Simulation summary

Calculations on Sc3B4O [R-3m] (partner: Mg(0001)) with r2SCAN yield a W$_{adh}$ with Mg(0001) (DFT, r²SCAN) of 1.91 J m-2 and an adhesion-to-cohesion ratio for contact with magnesium (0001) at the r²SCAN level of 1.56.
Calculations on NdMg2Si2 [P4/mmm] (partner: Mg(0001)) with r2SCAN yield a W$_{adh}$ with Mg(0001) (DFT, r²SCAN) of 1.34 J m-2 and an adhesion-to-cohesion ratio for contact with magnesium (0001) at the r²SCAN level of 1.10.
With r2SCAN, we obtain for orthorhombic HoCoNi$_{2}$B$_{2}$ [#65] (partner: Mg(0001)) a W$_{adh}$ with Mg(0001) (DFT, r²SCAN) of 2.89 J m-2 and an adhesion-to-cohesion ratio for contact with magnesium (0001) at the r²SCAN level of 2.37.
Calculations on cubic Hf$_{3}$TaO [#221] (partner: Mg(0001)) with r2SCAN yield a W$_{adh}$ with Mg(0001) (DFT, r²SCAN) of 2.64 J m-2 and an adhesion-to-cohesion ratio for contact with magnesium (0001) at the r²SCAN level of 2.16.
With r2SCAN, we obtain for cubic Zr$_{3}$NbN [#221] (partner: Mg(0001), face: (1 1 1)) a W$_{adh}$ with Mg(0001) (DFT, r²SCAN) of 2.51 J m-2 and an adhesion-to-cohesion ratio for contact with magnesium (0001) at the r²SCAN level of 2.06.
With r2SCAN, we obtain for Ti3AlN [Pm-3m] (partner: Mg(0001)) a W$_{adh}$ with Mg(0001) (DFT, r²SCAN) of 2.16 J m-2.
With r2SCAN, we obtain for rhombohedral KPaN$_{2}$ [#166] (partner: Mg(0001)) a W$_{adh}$ with Mg(0001) (DFT, r²SCAN) of 0.32 J m-2, an adhesion-to-cohesion ratio for contact with magnesium (0001) at the r²SCAN level of 0.26 and an interfacial energy with Mg(0001) (r2SCAN) of 0.97 J m-2.
Calculations on hexagonal YCuIn [#189] with r2SCAN yield a W$_{adh}$ with Mg(0001) (DFT, r²SCAN) of 1.54 J m-2 and an adhesion-to-cohesion ratio for contact with magnesium (0001) at the r²SCAN level of 1.26.